Simulation summary

With DFT-r2SCAN, we obtain for TaNbC2 in R-3m a density of states within about 0.2 eV of the Fermi energy of 0.346 states/eV per atom.
Calculations on Hg1 Se1 Te1 Zn1 in P3m1 with MACE-MPA-0 (machine-learned potential) yield a mean atomic volume of 30 Å3/atom.
With vdW-DF2, we obtain for HgZnS2 (mercury zinc sulfide) in P3m1 (under biaxial strain of -2% in the (0001) plane) a theoretical bandgap energy of 0.0 eV.
With MS2, we obtain for hcp platinum in P63/mmc a density of states within about 0.2 eV of the Fermi energy of 1.577 states/eV per atom.
With DFT-PBE, we obtain for LaNbO4 in Pmc21 an electron effective mass m* of 2.06 mₑ.
Calculations on C1 N1 Nb1 Ta1 in P4/mmm (uniaxial strain ε = +4.5% along [001]) with PET-OMAD-S (machine-learned potential) yield a mean atomic volume of 11 Å3/atom.
Calculations on VNbO4 (vanadium niobium oxide) in Cmmm with DFT-PBE yield a mean atomic volume of 11 Å3/atom.
With DFT-r2SCAN, we obtain for HfZrSn2O8 (hafnium zirconium tin oxide) in P2 a mean atomic volume of 12 Å3/atom.